DFT results

| Formula | System | Method | Remark | Result |
|---|---|---|---|---|
| amorphous Si₃N₄ with 4.3 NH₂ and 4.3 NH per 100 Å² of surface | reaction [C9H21NO3Si]H* + Ru(EtCp)2 → [C9H21NO3Si]Ru(EtCp)* + EtCpH (Ru(EtCp)2 = bis(ethylcyclopentadienyl)ruthenium) at a full inhibitor layer of (3-aminopropyl)triethoxysilane (bound by APTES → SiC9H22NO3* + H*; 1.7 per nm²), surface cell area 1.16 nm², p = 10 Pa | transition-state theory on optB88-vdW//r2SCAN+rVV10 | not checked against measurements; a spectator ligand has slipped on or left its metal; an unconfirmed saddle; its edge-sharing tetrahedra may be unusually reactive; one patch of a glass that a learned potential made; the reference layer relaxed to a lower form; the slab has a lower form; with estimated vibrations | log10 of the rate constant of the reaction from the adsorbed state in s⁻¹ (250 °C) -19.7 |
| clean (111) surface of copper | reaction Ru(EtCp)(dmpd) → Ru(dmpd)* + EtCp* (Ru(EtCp)(dmpd) = (2,4-dimethylpentadienyl)(ethylcyclopentadienyl)ruthenium) at a full inhibitor layer of 3-hexyne (bound by hexyne → C6H9* + ½ H2; 2.7 per nm²), surface cell area 1.48 nm², p = 10 Pa | transition-state theory on rev-vdW-DF2//r2SCAN+rVV10 | not checked against measurements; a surface atom is drawn up, over an unknown barrier; from a constrained structure, not a true saddle; with estimated vibrations | log10 of the rate constant of the reaction from the adsorbed state in s⁻¹ (250 °C) -18.5 |
| clean (111) surface of rhodium | reaction Ru(EtCp)2 → C14H17Ru* + H* (by C-H scission; Ru(EtCp)2 = bis(ethylcyclopentadienyl)ruthenium) at a full inhibitor layer of butanethiol (bound by BuSH → C4H9S* + ½ H2; 7.0 per nm²), surface cell area 0.99 nm², p = 10 Pa | transition-state theory on rev-vdW-DF2//r2SCAN+rVV10 | not checked against measurements; a surface atom is drawn up, over an unknown barrier; from a constrained structure, not a true saddle; its electronic state is in doubt; r2SCAN+rVV10's magnetism here may be an artefact; with estimated vibrations | log10 of the rate constant of the reaction from the adsorbed state in s⁻¹ (250 °C) -36.4 |
| amorphous SiO2 with 4.1 OH per nm² | reaction O-[C5H10F3Si]* + Ru(EtCp)2 → O-Ru(EtCp)* + [C5H10F3Si]EtCp (Ru(EtCp)2 = bis(ethylcyclopentadienyl)ruthenium) at a full inhibitor layer of (dimethylamino)dimethyl(3,3,3-trifluoropropyl)silane (bound by SiMe2(C2H4CF3)(NMe2) + H* → SiC5H10F3* + C2H7N; 2.1 per nm²), 1.45 nm² cell, gas at 10 Pa | transition-state theory on optB88-vdW//r2SCAN+rVV10 | not checked against measurements; a higher saddle may lie on the way; one patch of a glass that a learned potential made; the slab has a lower form; with estimated vibrations | log10 of the rate constant of the reaction from the adsorbed state in s⁻¹ (250 °C) -22.2 |
| amorphous Al₂O₃ with 7.2 OH per 100 Å² of surface | reaction O-[C3H9Si]* + ZnEt2 → O-ZnEt* + [C3H9Si]Et (ZnEt2 = diethylzinc) at a full inhibitor layer of (dimethylamino)trimethylsilane (bound by SiMe3(NMe2) + H* → SiC3H9* + C2H7N; 2.7 per nm²), surface cell area 1.11 nm², p = 10 Pa | transition-state theory on HSE06-D3(BJ)//r2SCAN+rVV10 | not checked against measurements; one patch of a glass that a learned potential made; the slab has a lower form; with estimated vibrations | log10 of the rate constant of the reaction from the adsorbed state in s⁻¹ (250 °C) -7.0 |
| amorphous HfO2 with 6.7 OH per nm² | reaction [C4H9S]* + HfCp2Me2 → Me* + [C4H9S]Hf(C5H5)2Me (HfCp2Me2 = bis(cyclopentadienyl)dimethylhafnium) at a full inhibitor layer of butanethiol (bound by BuSH + OH* → C4H9S* + H2O; 3.3 per nm²), less one molecule per cell,, 1.19 nm² cell, gas at 10 Pa | transition-state theory on r2SCAN+rVV10 | not checked against measurements; an unconfirmed saddle; one patch of a glass that a learned potential made; with estimated vibrations | log10 of the rate constant of the reaction from the adsorbed state in s⁻¹ (250 °C) 0.3 |
| bare TiN(100) | reaction MoO2(acac)2 → C10H13MoO6* + H* (by C-H scission, with the H going to the surface's N; MoO2(acac)2 = bis(acetylacetonato)dioxomolybdenum), 1.78 nm² cell, gas at 10 Pa | transition-state theory on optB88-vdW//r2SCAN+rVV10 | r2SCAN+rVV10 missed its lab check on sticking probabilities; crowded by its periodic images; the adsorbed molecule has a nearly broken bond; with estimated vibrations | log10 of the rate constant of the reaction from the adsorbed state in s⁻¹ (250 °C) 1.4 |
| (110)-oriented W with a (2×1) superstructure of O in threefold hollows (one O per two surface W atoms) | reaction MoCl5 → MoCl4* + Cl* at a full inhibitor layer of butanethiol (bound by BuSH → C4H9S* + ½ H2; 5.3 per nm²), less one molecule per cell,, surface cell area 1.70 nm², p = 10 Pa | transition-state theory on rev-vdW-DF2//r2SCAN+rVV10 | not checked against measurements; an unconfirmed saddle; each molecule is taken to wait as the bound ion; the adsorbed precursor is ionized, so this holds only at about one per cell; the reference layer relaxed to a lower form; with estimated vibrations | log10 of the rate constant of the reaction from the adsorbed state in s⁻¹ (400 °C) 5.9 |
| clean (110) surface of molybdenum | reaction [C4H10O3P]* + Mo(PhEt)2 → [C4H10O3P]Mo(PhEt)* + PhEt (Mo(PhEt)2 = bis(ethylbenzene)molybdenum) at a full inhibitor layer of butylphosphonic acid (bound by BuPO3H2 → PC4H10O3* + ½ H2; 5.9 per nm²), less one molecule per cell,, surface cell area 1.54 nm², p = 10 Pa | transition-state theory on r2SCAN+rVV10 | not checked against measurements; from a constrained structure, not a true saddle; its electronic state is in doubt; the reference layer relaxed to a lower form; with estimated vibrations | log10 of the rate constant of the reaction from the adsorbed state in s⁻¹ (250 °C) -37.6 |
| Ru(0001), with a quarter layer of O in hcp hollows (2×2) | reaction [C2H6N]* + Ru(EtCp)2 → EtCp* + [C2H6N]Ru(EtCp) (Ru(EtCp)2 = bis(ethylcyclopentadienyl)ruthenium) at a full inhibitor layer of (dimethylamino)trimethylsilane (bound by SiMe3(NMe2) → SiC3H9* + C2H6N*; 1.1 per nm²), 1.76 nm² cell, gas at 10 Pa | transition-state theory on optB88-vdW//r2SCAN+rVV10 | not checked against measurements; a lower path may exist; a structure isn't fully relaxed; from a constrained structure, not a true saddle; with estimated vibrations | log10 of the rate constant of the reaction from the adsorbed state in s⁻¹ (250 °C) -17.2 |
| bare Co(0001) | reaction [C4H9O3P]H* + Ru(EtCp)2 → [C4H9O3P]Ru(EtCp)* + EtCpH (Ru(EtCp)2 = bis(ethylcyclopentadienyl)ruthenium) at a full inhibitor layer of butylphosphonic acid (bound by BuPO3H2 → PC4H10O3* + ½ H2; 5.4 per nm²), 1.47 nm² cell, gas at 10 Pa | transition-state theory on rev-vdW-DF2//r2SCAN+rVV10 | not checked against measurements; from a constrained structure, not a true saddle; with estimated vibrations | log10 of the rate constant of the reaction from the adsorbed state in s⁻¹ (250 °C) -62.6 |
| amorphous MoO₃ with 4.1 × 10¹⁴ OH/cm² (model of Mo native oxide) | reaction O-[C4H12NSi]* + MoO2Cl2 → O-MoO2Cl* + [C4H12NSi]Cl at a full inhibitor layer of bis(dimethylamino)dimethylsilane (bound by SiMe2(NMe2)2 + H* → SiC4H12N* + C2H7N; 2.0 per nm²), less one molecule per cell,, surface cell area 1.46 nm², p = 10 Pa | transition-state theory on HSE06-D3(BJ)//r2SCAN+rVV10 | not checked against measurements; one patch of a glass that a learned potential made; with estimated vibrations | log10 of the rate constant of the reaction from the adsorbed state in s⁻¹ (400 °C) 0.5 |
| Si₀.₅Ge₀.₅(100)(2×1) at 1 ML Cl coverage (one Cl on each dimer atom) | reaction Si3H8 → SiH(SiH3)2* + H*, surface cell area 1.22 nm², p = 10 Pa | transition-state theory on HSE06-D3(BJ)//r2SCAN+rVV10 | r2SCAN+rVV10 missed its lab check on sticking probabilities; one random arrangement of the alloy; with estimated vibrations | log10 of the rate constant of the reaction from the adsorbed state in s⁻¹ (250 °C) -4.4 |
| silicon (100) surface, 2×1 dimer reconstruction, with one chlorine atom on each dimer atom | reaction Cl* + MoOCl4 → MoOCl5* (bound by one of its O in the place of that Cl), surface cell area 1.18 nm², p = 10 Pa | transition-state theory on rev-vdW-DF2//r2SCAN+rVV10 | this method missed its lab check on sticking probabilities; with estimated vibrations | log10 of the rate constant of the reaction from the adsorbed state in s⁻¹ (250 °C) 2.6 |
| wurtzite CoO(0001) with 5.7 bridging OH per nm² (a model of cobalt's native oxide) | reaction O-H* + Ru(tmm)(CO)3 → O-Ru(CO)3(tmm·H)* (Ru(tmm)(CO)3 = tricarbonyl(trimethylenemethane)ruthenium) at a full inhibitor layer of aniline (bound by aniline + OH* → C6H6N* + H2O; 3.6 per nm²), 1.40 nm² cell, gas at 10 Pa | transition-state theory on rev-vdW-DF2//r2SCAN+rVV10 | not checked against measurements; an upper limit; from a constrained structure, not a true saddle; the true top may be higher; this method nearly closes the oxide's gap; with estimated vibrations | log10 of the rate constant of the reaction from the adsorbed state in s⁻¹ (250 °C) -13.7 |